First-principles data

At the PET-OMat-S (machine-learned potential) level, CaYPS (space group R3m, no. 160) shows a bulk modulus K of 66 GPa.

At the HSE06 level, Zr2AgCu (space group P4mm, no. 99) shows a bulk modulus K of 114 GPa.